[r²SCAN] SnCuCoSc in #216, neutral tin antisite on the scandium site, calculated in a cell of 32 atoms: mean radial shift ⟨Δr⟩ of the defect's first neighbours (negative if inward) = -0.072 Å, max. displacement of host atoms = 0.092 Å
[r²SCAN+D3(BJ)] Sn2TaZrS8 in #10, neutral sulfur vacancy (site 1 of 4), calculated in a cell of 24 atoms: mean radial shift ⟨Δr⟩ of the defect's first neighbours (negative if inward) = -0.093 Å, max. displacement of host atoms = 1.135 Å
[GGA-PBEsol] TiZrHf2O8 in #12, neutral zirconium antisite on the hafnium site, calculated in a cell of 36 atoms: mean radial shift ⟨Δr⟩ of the defect's first neighbours (negative if inward) = 0.011 Å, max. displacement of host atoms = 0.013 Å
[r²SCAN] InPdLa in #157, neutral lanthanum vacancy, calculated in a cell of 27 atoms: mean radial shift ⟨Δr⟩ of the defect's first neighbours (negative if inward) = -0.027 Å, max. displacement of host atoms = 0.237 Å
[r²SCAN] Ga5AuLa in #123, neutral gold vacancy, calculated in a cell of 28 atoms: mean radial shift ⟨Δr⟩ of the defect's first neighbours (negative if inward) = -0.263 Å, max. displacement of host atoms = 0.263 Å
[GGA-PBEsol] Fe2GdB2 in #139, neutral gadolinium antisite on the iron site, calculated in a cell of 25 atoms: mean radial shift ⟨Δr⟩ of the defect's first neighbours (negative if inward) = 0.375 Å, max. displacement of host atoms = 0.749 Å
[r²SCAN] AuNiPt4 in #123, neutral platinum vacancy (next to 4 Au and 8 Pt), calculated in a cell of 24 atoms: mean radial shift ⟨Δr⟩ of the defect's first neighbours (negative if inward) = -0.037 Å, max. displacement of host atoms = 0.064 Å
[r²SCAN] Cd3B2O6 in #2, neutral oxygen vacancy (site 3 of 6), calculated in a cell of 44 atoms: mean radial shift ⟨Δr⟩ of the defect's first neighbours (negative if inward) = -0.061 Å, max. displacement of host atoms = 0.370 Å
[r²SCAN] Al3Ir4Hf in #123, neutral iridium vacancy, calculated in a cell of 32 atoms: mean radial shift ⟨Δr⟩ of the defect's first neighbours (negative if inward) = -0.036 Å, max. displacement of host atoms = 0.105 Å
[r²SCAN] Co2Fe5Mn in #139, neutral manganese vacancy, calculated in a cell of 32 atoms: mean radial shift ⟨Δr⟩ of the defect's first neighbours (negative if inward) = -0.125 Å, max. displacement of host atoms = 0.125 Å
[r²SCAN] Pt3Ti2Hf3 in #193, neutral platinum vacancy, calculated in a cell of 32 atoms: mean radial shift ⟨Δr⟩ of the defect's first neighbours (negative if inward) = 0.006 Å, max. displacement of host atoms = 0.141 Å
[r²SCAN] Sn2Al3RuY3 in #157, neutral tin vacancy, calculated in a cell of 27 atoms: mean radial shift ⟨Δr⟩ of the defect's first neighbours (negative if inward) = -0.021 Å, max. displacement of host atoms = 0.063 Å